First-principles data

With phonons alone in r²SCAN, at 300 K, we obtain for Ru₃FeSi₄ (space group R-3m) an electron MFP at 300 K from r²SCAN of 45.4 nm.
With r2SCAN, we obtain for Al₂₀Nb₃Ti (space group P312) a maximum on-site magnetic moment of 0.95 Bohr magnetons, a J_s of 0.07 T, a magnitude of the spin polarization at the Fermi level of 26 % and a FM stabilisation energy against the most favourable competing order of 8 meV per magnetic atom.